Within HSE06 ΔSCF on r2SCAN+rVV10 geometries, an O atom (in C3H7AlO; bonded to C and Al, and to Hf of the surface) of the adsorbed product of the step O-H* + O-AlMe(OiPr)* → (O)2Al(OiPr)* + CH4 (earlier: AlMe2(OiPr) monomer binds at O-H and loses Me as CH4) on hydroxyl-covered monoclinic HfO2(-111) with OH densities of 2.3 nm⁻² (terminal) and 2.3 nm⁻² (bridging) (coverage 0.76 per nm²) (remark: not checked against measurements; the product may have lower forms) is found to have an O 1s core-level shift with respect to O bound to C and Al in gaseous dimethylaluminum isopropoxide of -0.08 eV.
An O atom (neighbours Zn at 1.95 Å (which has 4 O), In at 2.11 Å (5 O), In at 2.15 Å (5 O); 2.57 Å from the defect) at interstitial H (charge -1; as H on metal; nearest metals In at 1.8 Å, In at 2.3 Å, In at 2.7 Å, In at 3.0 Å and Ga at 3.2 Å) in amorphous In-Ga-Zn oxide (In:Ga:Zn = 3:1:1) was studied in LAK ΔSCF on r2SCAN geometries (remark: not checked against measurements; a learned potential made the glass; usually not the lowest form at this charge; without the cell's charged background, about 0.2 eV higher per unit of positive charge), where its core-electron binding energy shift ΔCEBE of O 1s from the O mean in the defect-free film equals -0.67 eV.
A random atom in a-InGaO (In:Ga = 1:5) (defect-free) was studied in r2SCAN ΔSCF (remark: not checked against measurements; a learned potential made the glass), where its O 1s ⟨ΔEb⟩ over 64 sites (zero at the mean O binding energy of the film without defects) equals -0.02 eV, its lowest of 64 site-resolved oxygen 1s binding-energy shifts, with the oxygen mean in the defect-free film taken as zero equals -0.88 eV, its O 1s core-level binding energy shift relative to the O average in the defect-free film (maximum over 64 sites) equals 0.95 eV, its O 1s binding energy shift scatter (1σ, 64 sites) equals 0.37 eV, its mean shift in O 1s core-electron binding energy (ΔCEBE) across the 37 sites whose first coordination shell is 3 Ga, measured from the O average in the defect-free film equals 0.07 eV and its O 1s core-level binding energy shift relative to the O average in the defect-free film, averaged over the 21 sites bonded to 1 In and 2 Ga equals -0.13 eV.
Within PBEsol ΔSCF on r2SCAN+rVV10 geometries, a surface O atom (bonded to 3 La, and to C of the adsorbate; 0.3 Å below the adsorbate-free surface's top heavy atom) beside intact adsorbed acetylacetone (enol) on hydroxylated (0001) slab of hexagonal La2O3 (OH coverage: 10.0 nm⁻²) (coverage 0.83 per nm²) (remark: its lab check passed, but had no case like this; one of several forms of this termination; the surface is metastable, as it has a lower form; the substrate's O line converged slowly; at best metastable, as a reacted form is lower; a bond of the surface opens; a little less sure, as it converged slowly) is found to have an O 1s binding energy shift relative to the substrate peak of 1.74 eV.
Within r2SCAN ΔSCF on HSE06 geometries, an O atom (bonded to 2 Al at 1.85 to 1.93 Å and 2 Ga at 2.09 to 2.23 Å; 2.7 Å from the defect's centre; 1.2 Å into the amorphous Al2O3 from the interface) at interstitial H (charge +1; 0.1 Å into the amorphous Al2O3 from the interface) in a stack of β-phase Ga2O3(-201) with an amorphous Al2O3 overlayer (remark: atoms' shifts narrowly missed their lab check; one small model of the interface; the glass has partly ordered; includes this model's interface dipole) is found to have an O 1s XPS binding-energy shift relative to the mean peak position in defect-free β-Ga2O3 of 0.98 eV.
Within PBEsol ΔSCF on r2SCAN+rVV10 geometries, an O atom (in C4H12O4Ti; bonded to C and Ti; accepting an H bond from O) of reacted Ti(OMe)4 (turned into C4H13O5Ti (with OH from the slab, on Si)) on Si(100)-(2×1), with one OH and one H on each dimer, and every OH on the same side of the row (coverage 0.85 per nm²) (remark: not checked against measurements; the surface is metastable, as it has a lower form; other products may be lower) is found to have a core-level O 1s binding-energy shift (relative to O bonded to C and Ti in gaseous Ti(OMe)4) of -1.24 eV.
An O atom (bonded to 1 H at 0.97 Å, 1 Ga at 1.99 Å, 1 Zn at 2.17 Å and 1 In at 2.20 Å; bonded to the added H; 3.2 Å into the amorphous InGaZnO4 from the interface) at Cu on Ga's site with added H (charge 0; spin moment 1 μB; 3.6 Å into the amorphous InGaZnO4 from the interface) in a stack of amorphous SiO2 on amorphous InGaZnO4 (model 2) was studied in HSE06 ΔSCF (remark: atoms' shifts narrowly missed their lab check; one small model of the interface; the mean of any spin-split line; a lower structure may be missing), where its O 1s chemical shift from the average binding energy in the bulk-like region of the amorphous InGaZnO4 in the absence of the defect equals 1.85 eV.
Within r2SCAN ΔSCF on HSE06 geometries, an O atom (bonded to 4 Hf at 2.01 to 2.80 Å; 2.6 Å into the amorphous HfO2 from the interface) in a stack of a-HfO2/a-InGaZn4O7 stack (remark: atoms' shifts narrowly missed their lab check; one small model of the interface) is found to have an O 1s binding energy shift relative to the average inside the amorphous HfO2 of -0.28 eV.
An O atom (bonded to 3 Al at 1.79 to 1.85 Å; 2.3 Å from the defect's centre; 2.7 Å into the amorphous Al2O3 from the interface) at an O vacancy (charge +2; 2.8 Å into the amorphous Al2O3 from the interface) in a stack of Al2O3 on (001)-oriented Si was studied in HSE06 ΔSCF (remark: atoms' shifts narrowly missed their lab check; one small model of the interface; includes a wider rearrangement of the stack), where its O 1s CLS vs. the same atom with the defect absent equals 1.73 eV.
An O atom (neighbours In at 2.09 Å (which has 5 O), In at 2.10 Å (5 O), In at 2.27 Å (6 O), In at 2.34 Å (5 O); 2.43 Å from the defect) at an O vacancy holding one H (charge -1; as H on metal; the missing O was bonded to 4 In; nearest metals In at 2.0 Å, In at 2.2 Å, In at 2.3 Å, In at 2.4 Å and Zn at 3.3 Å) in a-InZnO (In:Zn = 5:1) was studied in LAK ΔSCF on r2SCAN geometries (remark: not checked against measurements; a learned potential made the glass; it may ionize in a larger cell; metals trap two of the electrons, and in HSE06 such forms are almost never as stable as charge +1; without the cell's charged background, about 0.2 eV higher per unit of positive charge), where its core-electron binding energy shift ΔCEBE of O 1s from the O mean in the defect-free film equals 0.01 eV.
Within PBEsol ΔSCF on HSE06 geometries, an O atom (bonded to 3 Hf at 2.05 to 2.30 Å; 2.6 Å from the defect's centre; 1.7 Å into the amorphous HfO2 from the interface) at an O vacancy (charge +2; 1.1 Å into the amorphous HfO2 from the interface) in a stack of a-HfO2/a-InGa3Zn2O8 stack (remark: atoms' shifts narrowly missed their lab check; one small model of the interface; includes a wider rearrangement of the stack) is found to have an O 1s CLS vs. the same atom with the defect absent of 0.58 eV, an initial-state O 1s binding energy shift relative to the same atom in the defect-free structure of 0.61 eV and a final-state term of ΔEB(O 1s) relative to the same atom in the defect-free model of -0.03 eV.
Within r2SCAN ΔSCF on r2SCAN+rVV10 geometries, an O atom (bonded to C and Ta; accepting 2 H bonds from O; one of 5 alike) of intact adsorbed Ta(OEt)5 on hydroxylated α-Al2O3 (0001) facet with bridge-bonded OH at a surface concentration of 15.3/nm² (coverage 0.73 per nm²) (remark: not checked against measurements) is found to have a core-level O 1s binding-energy shift (relative to O bonded to C and Ta in gaseous Ta(OEt)5) of -0.97 eV, an initial-state part of the O 1s shift (relative to O bonded to C and Ta in gaseous Ta(OEt)5) of -0.13 eV and a final-state (screening) part of the O 1s shift (relative to O bonded to C and Ta in gaseous Ta(OEt)5) of -0.84 eV.
An O atom (bonded to 2 Si at 1.60 to 1.62 Å with an angle of 161°; 4.1 Å from the defect's centre; 1.9 Å into the amorphous SiO2 from the interface) at a Si dangling bond (backed by three Si, a centre of the Pb family) (charge 0; spin moment 1 μB; 1.1 Å into the Si from the interface) in a stack of (111)Si/SiO2 structure (model no. 2) was studied in r2SCAN ΔSCF on HSE06 geometries (remark: atoms' shifts narrowly missed their lab check; one small model of the interface; the mean of any spin-split line), where its O 1s CLS vs. the same atom with the defect absent equals -0.01 eV.
An O atom (neighbours Ga at 1.86 Å (which has 4 O), Ga at 1.89 Å (4 O), Zn at 1.97 Å (4 O)) in amorphous Ga-Zn oxide (Ga:Zn = 1:1) (defect-free, quenched sample 8) was studied in HSE06 ΔSCF on r2SCAN geometries (remark: not checked against measurements; a learned potential made the glass), where its core-electron binding energy shift ΔCEBE of O 1s from the O mean in the defect-free film equals 0.42 eV.
An O atom (neighbours Ga at 2.00 Å (which has 4 O), In at 2.15 Å (5 O), In at 2.24 Å (6 O), In at 2.39 Å (6 O); 2.19 Å from the defect) at an O vacancy (charge +2; the missing O was bonded to 1 In and 3 Ga; nearest metals Ga at 2.2 Å, Ga at 2.3 Å, Ga at 2.3 Å, In at 2.7 Å and Ga at 3.0 Å) in a-InGaO (In:Ga = 1:1) was studied in r2SCAN ΔSCF (remark: not checked against measurements; a learned potential made the glass; without the cell's charged background, about 0.2 eV higher per unit of positive charge), where its core-electron binding energy shift ΔCEBE of O 1s from the O mean in the defect-free film equals 0.22 eV.
Within r2SCAN ΔSCF on HSE06 geometries, an O atom (bonded to 1 Si at 1.64 Å and 1 As at 1.83 Å with an angle of 110°; bonded to the added As; 0.9 Å into the amorphous Si3N4 from the interface) at a Si dangling bond (backed by two N and one O) with As in place of the Si (charge -1; spin moment 1 μB; 0.1 Å into the amorphous Si3N4 from the interface) in a stack of SiO2 on Si3N4 (remark: atoms' shifts narrowly missed their lab check; one small model of the interface; the mean of any spin-split line; includes this model's interface dipole) is found to have an O 1s chemical shift from the average binding energy in the bulk-like region of the amorphous SiO2 in the absence of the defect of -2.15 eV.
Within HSE06 ΔSCF on r2SCAN geometries, an O atom (neighbours Ga at 1.89 Å (which has 4 O), Ga at 1.93 Å (4 O), In at 2.30 Å (6 O), In at 2.32 Å (5 O)) in a-InGaO (In:Ga = 3:1) (defect-free, quenched sample 6) (remark: not checked against measurements; a learned potential made the glass) is found to have a core-electron binding energy shift ΔCEBE of O 1s from the O mean in the defect-free film of 1.01 eV.
An O atom (bonded to 3 Ga at 1.96 to 2.03 Å; 0.1 Å from the defect's centre; 1.3 Å into the GaN from the interface at the Ga face (0001) of GaN) at an N vacancy (charge +1; 1.3 Å into the GaN from the interface at the Ga face (0001) of GaN) in a stack of SiO2/GaN (polar faces) was studied in HSE06 ΔSCF (remark: atoms' shifts narrowly missed their lab check; one small model of the interface; atoms move off their sites), where its O 1s CLS vs. the same atom with the defect absent equals 1.77 eV.
Within HSE06 ΔSCF on r2SCAN geometries, an O atom (of a hydroxyl; neighbours Ga at 1.87 Å (which has 4 O), Zn at 2.08 Å (4 O), Zn at 2.20 Å (4 O); H at 0.974 Å; 0.97 Å from the defect) at interstitial H (charge +1; as a hydroxyl; nearest metals Zn at 2.5 Å, Ga at 2.5 Å, Zn at 2.6 Å, Zn at 2.9 Å and Zn at 3.1 Å) in a-GaZnO (Ga:Zn = 1:2) (remark: a learned potential made the glass; without the cell's charged background, about 0.2 eV higher per unit of positive charge) is found to have a core-electron binding energy shift ΔCEBE of O 1s from the O mean in the defect-free film of 1.84 eV.
An O atom (bonded to 4 Hf at 2.06 to 2.44 Å; 4.2 Å from the defect's centre; 4.1 Å into the amorphous HfO2 from the other interface) at an O vacancy (charge +2; 6.2 Å into the amorphous HfO2 from the interface) in a stack of amorphous HfO2 on monolayer WS2 was studied in r2SCAN ΔSCF on HSE06+D3(BJ) geometries (remark: atoms' shifts narrowly missed their lab check; one small model of the interface; includes a wider rearrangement of the stack), where its O 1s chemical shift from the average binding energy in the bulk-like region of the amorphous HfO2 in the absence of the defect equals 0.63 eV.
Within LAK ΔSCF on r2SCAN geometries, an O atom (neighbours Zn at 1.89 Å (which has 4 O), Zn at 2.02 Å (4 O), Ga at 2.02 Å (5 O), Zn at 2.03 Å (4 O); 3.12 Å from the defect) at an O vacancy with one H 3.6 Å away (charge -1; as H on metal; the missing O was bonded to 4 Zn; the metals nearest to the vacant site are Zn at 1.6 Å, In at 1.6 Å, Zn at 1.9 Å, Zn at 3.3 Å and Zn at 3.5 Å) in amorphous In-Ga-Zn oxide (In:Ga:Zn = 1:3:6) (remark: not checked against measurements; a learned potential made the glass; metals trap two of the electrons, and in HSE06 such forms are almost never as stable as charge +1; without the cell's charged background, about 0.2 eV higher per unit of positive charge) is found to have a core-electron binding energy shift ΔCEBE of O 1s from the O mean in the defect-free film of -0.44 eV.
An O atom (neighbours Ga at 1.81 Å (which has 4 O), Ga at 1.97 Å (6 O), In at 2.16 Å (6 O)) in amorphous In-Ga-Zn oxide (In:Ga:Zn = 2:3:1) (defect-free, quenched sample 4) was studied in r2SCAN ΔSCF (remark: not checked against measurements; a learned potential made the glass), where its core-electron binding energy shift ΔCEBE of O 1s from the O mean in the defect-free film equals -0.48 eV.
Within PBEsol ΔSCF on r2SCAN+rVV10 geometries, an O atom (bonded to C and Al, and to Mg of the surface) of intact adsorbed AlMe2(OiPr) on bare MgO(100) (coverage 0.71 per nm²) (remark: not checked against measurements) is found to have an O 1s core-level shift with respect to O bound to C and Al in gaseous dimethylaluminum isopropoxide of -1.17 eV.
Within LAK ΔSCF on r2SCAN geometries, an O atom (neighbours Ga at 1.86 Å (which has 3 O), Zn at 1.99 Å (4 O), In at 2.09 Å (5 O); 2.78 Å from the defect) at an O vacancy (charge 0; the missing O was bonded to 2 Ga and 1 Zn; nearest metals Ga at 1.3 Å, Ga at 1.5 Å, Zn at 3.1 Å, Ga at 3.9 Å and In at 3.9 Å) in amorphous InGaZnO4 with a low mass density of 5.24 g cm⁻³ (remark: not checked against measurements; a learned potential made the glass) is found to have a core-electron binding energy shift ΔCEBE of O 1s from the O mean in the defect-free film of -0.48 eV.
An O atom (neighbours In at 2.07 Å (which has 5 O), In at 2.12 Å (6 O), In at 2.15 Å (6 O); 2.21 Å from the defect) at an O vacancy (charge +2; the missing O was bonded to 3 In; nearest metals In at 2.0 Å, In at 2.1 Å, In at 2.2 Å, In at 3.4 Å and In at 3.6 Å) in amorphous In2O3 was studied in LAK ΔSCF on r2SCAN geometries (remark: not checked against measurements; a learned potential made the glass; without the cell's charged background, about 0.2 eV higher per unit of positive charge), where its core-electron binding energy shift ΔCEBE of O 1s from the O mean in the defect-free film equals 0.37 eV.
Within HSE06 ΔSCF on r2SCAN geometries, an O atom (of a hydroxyl; neighbours Ga at 2.02 Å (which has 6 O), In at 2.26 Å (5 O), In at 2.35 Å (7 O); H at 0.994 Å; 0.99 Å from the defect) at interstitial H (charge -1; as a hydroxyl; nearest metals Ga at 2.3 Å, Ga at 2.5 Å, In at 2.5 Å, Ga at 2.9 Å and In at 3.0 Å) in amorphous In-Ga oxide (In:Ga = 1:2) (remark: a learned potential made the glass; metals trap two of the electrons, and in HSE06 such forms are almost never as stable as charge +1; includes a lasting rearrangement of the glass; without the cell's charged background, about 0.2 eV higher per unit of positive charge) is found to have a core-electron binding energy shift ΔCEBE of O 1s from the O mean in the defect-free film of 0.88 eV.
Within HSE06 ΔSCF on r2SCAN geometries, the scandium–scandium complex (Sc_Zr–Sc_Zr) in m-zirconium(IV) oxide (charge 0, atom: O with 1 O at 1.48 Å and 2 Sc at 2.10 to 2.26 Å, 2.1 Å from the defect) (remark: such values missed their lab check) is found to have an O 1s core-level shift relative to the same site in the perfect crystal of 2.41 eV and a ΔEB(O 1s) relative to the perfect-crystal O site average of 2.17 eV.
An O atom (in CH4GaO; bonded to H and Ga; accepting an H bond from O, donating an H bond to O) of the adsorbed product of the step O-GaMe2* + H2O → O-GaMe(OH)* + CH4 (earlier: GaMe3 binds at O-H and loses Me as CH4) on hydroxylated rutile SnO2(110), with 4.7 terminal OH and 4.7 bridging OH per nm² (coverage 0.78 per nm²) was studied in HSE06 ΔSCF on r2SCAN+rVV10 geometries (remark: not checked against measurements; the product may have lower forms), where its ΔBE(O 1s) vs. gas-phase H2O (reference O bonded to 2 H) equals -3.28 eV.
An O atom (bonded to 2 Si at 1.61 to 1.68 Å with an angle of 134°; 3.3 Å from the defect's centre; 0.8 Å into the amorphous SiO2 from the interface) at a Si dangling bond (backed by three Si) (charge -1; 0.5 Å into the Si0.75Ge0.25 from the interface) in a stack of SiO2 on Si0.75Ge0.25(001) strained to Si was studied in PBEsol ΔSCF on HSE06 geometries (remark: atoms' shifts narrowly missed their lab check; one small model of the interface; the alloy is an ordered stand-in), where its O 1s CLS vs. the same atom with the defect absent equals -0.47 eV, its initial-state O 1s binding energy shift relative to the same atom in the defect-free structure equals -0.47 eV and its final-state term of ΔEB(O 1s) relative to the same atom in the defect-free model equals 0.00 eV.
An O atom (neighbours Ga at 1.82 Å (which has 4 O), Ga at 1.85 Å (3 O), Ga at 1.86 Å (5 O); 2.46 Å from the defect) at an O vacancy holding one H (charge -1; as H on metal; the missing O was bonded to 3 Ga; nearest metals Ga at 1.5 Å, Ga at 1.5 Å, Ga at 1.8 Å, Ga at 3.3 Å and Ga at 3.5 Å) in a-GaZnO (Ga:Zn = 5:1) was studied in HSE06 ΔSCF on r2SCAN geometries (remark: not checked against measurements; a learned potential made the glass; metals trap two of the electrons; without the cell's charged background, about 0.2 eV higher per unit of positive charge), where its core-electron binding energy shift ΔCEBE of O 1s from the O mean in the defect-free film equals -0.09 eV.
Within PBEsol ΔSCF on HSE06 geometries, an O atom (bonded to 1 H at 0.99 Å, 1 Ga at 1.91 Å and 1 Zn at 1.98 Å; bonded to the added H; 1.5 Å into the amorphous InGaZnO4 from the interface) at Fe on Ga's site with added H (charge +1; spin moment 5 μB; 1.6 Å into the amorphous InGaZnO4 from the interface) in a stack of a-Al2O3/a-InGaZnO4 stack (remark: atoms' shifts narrowly missed their lab check; one small model of the interface; the mean of any spin-split line) is found to have an O 1s chemical shift from the average binding energy in the bulk-like region of the amorphous InGaZnO4 in the absence of the defect of 1.66 eV.
Within r2SCAN ΔSCF, an O atom (neighbours Ga at 1.88 Å (which has 4 O), Zn at 1.98 Å (4 O), Zn at 2.04 Å (4 O), In at 2.48 Å (6 O)) in amorphous indium gallium zinc oxide with an atomic ratio of In:Ga:Zn = 1:2:1 (defect-free, quenched sample 6) (remark: not checked against measurements; a learned potential made the glass) is found to have a core-electron binding energy shift ΔCEBE of O 1s from the O mean in the defect-free film of 0.01 eV.